Formula & Symmetry & Method & Remark & Transverse sound velocity v$_t$ of the polycrystalline aggregate [km/s] & Debye temperature Θ$_D$ from the average sound velocity [K] \\
\hline
MoSi$_2$Zr & Pmm2 & DFT-LDA & - & 3.208 & 426.1 \\
LiGa2 & Fm-3m & DFT (PBE) & doubtful & 1.167 & 150.6 \\
ordered In$_{0.75}$Ga$_{0.25}$N & Pm & r2SCAN+SOC & - & 3.118 & 426.2 \\
ordered AlAs$_{0.75}$P$_{0.25}$ & P3m1 & DFT (PBEsol) & - & 3.410 & 401.9 \\